{"formula": "ScZnAlO4", "sg": "R3m", "case": "Sn substituting for Al, 1 in 4", "xc": "GGA-PBE", "remark": "doubtful", "total spin moment ms of the cell [Bohr magnetons]": 0.122, "maximum local spin moment [Bohr magnetons]": 0.035}